DFT results

We ran DFT-r2SCAN on K2NaAlO3 (Cmme) (at 600 K) and found that its ω at 50% κ_ph accumulation is 78 cm⁻¹ and its ω at 90% κ_ph accumulation is 419 cm⁻¹. When ordered Mg₀.₅Hg₀.₅SnP₂ (I-4) (T = 300 K) is calculated with r2SCAN+rVV10, the ω at 50% κ_ph accumulation is 26 cm⁻¹ and the ω at 90% κ_ph accumulation is 103 cm⁻¹. When YVOSe₂ (C2/m) (T = 300 K) is calculated with DFT-r2SCAN, the ω at 50% κ_ph accumulation is 59 cm⁻¹ and the ω at 90% κ_ph accumulation is 152 cm⁻¹. We ran DFT-r2SCAN on β-HgB₄O₇ (T = 300 K) and found that its ω at 50% κ_ph accumulation is 264 cm⁻¹ and its ω at 90% κ_ph accumulation is 567 cm⁻¹. When LiTaO₂ (P6₃/mmc) (T = 600 K) is calculated with DFT-r2SCAN, the ω at 50% κ_ph accumulation is 156 cm⁻¹ and the ω at 90% κ_ph accumulation is 232 cm⁻¹. When LaP₅ (P2₁/m) (T = 600 K) is calculated with DFT-r2SCAN, the ω at 50% κ_ph accumulation is 54 cm⁻¹ and the ω at 90% κ_ph accumulation is 158 cm⁻¹. We ran r2SCAN+rVV10 on Ba₃Se₂S (Immm) (T = 300 K) and found that its ω at 50% κ_ph accumulation is 45 cm⁻¹ and its ω at 90% κ_ph accumulation is 90 cm⁻¹. We ran DFT-r2SCAN on Ba₃Y₂F₁₂ (P4/mbm) (T = 300 K) and found that its ω at 50% κ_ph accumulation is 48 cm⁻¹ and its ω at 90% κ_ph accumulation is 358 cm⁻¹. When SrB4O7 (Pmn21) (at 600 K) is calculated with DFT-r2SCAN, the ω at 50% κ_ph accumulation is 111 cm⁻¹ and the ω at 90% κ_ph accumulation is 591 cm⁻¹. When CuZnRhF₆ (P4₂nm) (T = 300 K) is calculated with DFT-r2SCAN, the ω at 50% κ_ph accumulation is 54 cm⁻¹ and the ω at 90% κ_ph accumulation is 146 cm⁻¹. When FeOsO₄ (I4₁md) (T = 300 K) is calculated with r2SCAN+U, the ω at 50% κ_ph accumulation is 74 cm⁻¹ and the ω at 90% κ_ph accumulation is 169 cm⁻¹. When Rh2O3(II)-type Fe₂O₃ (Pbcn) (T = 600 K) is calculated with r2SCAN+U, the ω at 50% κ_ph accumulation is 88 cm⁻¹ and the ω at 90% κ_ph accumulation is 239 cm⁻¹. We ran DFT-r2SCAN on SrAgF₄ (C2/m) (T = 300 K) and found that its ω at 50% κ_ph accumulation is 49 cm⁻¹ and its ω at 90% κ_ph accumulation is 191 cm⁻¹. We ran DFT-r2SCAN on YAlO2S (P4mm) (at 300 K) and found that its ω at 50% κ_ph accumulation is 93 cm⁻¹ and its ω at 90% κ_ph accumulation is 307 cm⁻¹. When CoFeS₂ (Aem2) (T = 300 K) is calculated with r2SCAN+rVV10, the ω at 50% κ_ph accumulation is 53 cm⁻¹ and the ω at 90% κ_ph accumulation is 112 cm⁻¹. When BSeF (P3m1) (T = 300 K) is calculated with r2SCAN+rVV10, the ω at 50% κ_ph accumulation is 61 cm⁻¹ and the ω at 90% κ_ph accumulation is 138 cm⁻¹. When BaBAsS4 (Pnma) (at 600 K) is calculated with r2SCAN+rVV10, the ω at 50% κ_ph accumulation is 37 cm⁻¹ and the ω at 90% κ_ph accumulation is 115 cm⁻¹. We ran DFT-r2SCAN on SrCaZnAsP (Cmc2₁) (T = 300 K) and found that its ω at 50% κ_ph accumulation is 50 cm⁻¹ and its ω at 90% κ_ph accumulation is 147 cm⁻¹. When NaBaAlS₃ (Pnma) (T = 300 K) is calculated with DFT-r2SCAN, the ω at 50% κ_ph accumulation is 35 cm⁻¹ and the ω at 90% κ_ph accumulation is 215 cm⁻¹. We ran DFT-r2SCAN on Ca2InRuO6 (P21/c) (at 300 K) and found that its ω at 50% κ_ph accumulation is 67 cm⁻¹ and its ω at 90% κ_ph accumulation is 189 cm⁻¹. We ran DFT-r2SCAN on SrIr₂P₂ (P3₂21) (T = 300 K) and found that its ω at 50% κ_ph accumulation is 50 cm⁻¹ and its ω at 90% κ_ph accumulation is 101 cm⁻¹. When Ca₂GeO₄ (Fddd) (T = 300 K) is calculated with DFT-r2SCAN, the ω at 50% κ_ph accumulation is 74 cm⁻¹ and the ω at 90% κ_ph accumulation is 195 cm⁻¹. When RbTaWO₆ (Ima2) (T = 300 K) is calculated with DFT-r2SCAN, the ω at 50% κ_ph accumulation is 85 cm⁻¹ and the ω at 90% κ_ph accumulation is 314 cm⁻¹. When LiSrBi (Pnma) (T = 300 K) is calculated with r2SCAN+rVV10, the ω at 50% κ_ph accumulation is 45 cm⁻¹ and the ω at 90% κ_ph accumulation is 75 cm⁻¹.